Simulation summary

Calculations on InSbO2S2 (space group Cmmm) with PBE yield an atomic volume of 18 A^3/atom.
With PBE+D3(BJ), we obtain for TaReS2Te2 (space group P-6m2) an atomic volume of 20 A^3/atom.